Formula, Space group, Case, Functional, Remark, Electron effective mass [m_e]
TiSn2SiO8, C2/m, -, r2SCAN, doubtful, 1.90
SrCaScVO6, I-4, -, PBE, doubtful, 1.11
Al2CS, R3m, -, PW91, -, 0.33
YScInN3, P3m1, -, r2SCAN, -, 0.49
HfZrN2I2, R3m, -, r2SCAN+rVV10, -, 0.86
rock-salt strontium sulfide, -, -, r2SCAN+D3(BJ), -, 0.41
Th2Se3S3, Pm, -, LDA, -, 0.51
Ge2TeSe, Pmc21, "atomically thin sheet, N = 2 layers", rev-vdW-DF2, "doubtful: the cells may differ in a second way, such as a distortion that only some of them made, so their differences needn't come from the stated change", 0.15
GeSnSi4N8, Pm, -, r2SCAN, -, 0.42
BaSrTe2O6, Pm, -, r2SCAN, -, 1.62
NaLaHfZrO6, Cm, -, PBEsol, -, 1.06
Ca2ZrTiO6, Fm-3m, -, r2SCAN, -, 0.62
Mg5HgSTe3Se2, Cm, -, PBEsol, -, 0.15
Sc4In3AlN8, Cm, -, PBEsol, doubtful, 0.46
Sb4SSe2Te3, Cm, -, r2SCAN+D3(BJ), doubtful: the gap is so narrow that the bands may be inverted, 0.18
BiSbSTe2, Cm, -, r2SCAN, -, 0.15
Al4PSbAs2, Pm, -, PBEsol, doubtful, 0.28
LiBiHf2O6, R3, -, PBE, -, 0.61
Cs2AlGaS4, C2, -, LDA, -, 0.33
ZnCd5S2Se4, R3, -, r2SCAN, -, 0.12
skippenite (Bi2Se2Te), R-3m, "sheet, 3 layers", PBE+D3(BJ), -, 0.09
Ga4Te5S, P1, -, PBE, -, 0.17
Cd3ZnTe2S2, Cmm2, -, PBEsol, -, 0.07
Cs2SnBr3I3, Fmm2, -, PBE, -, 0.35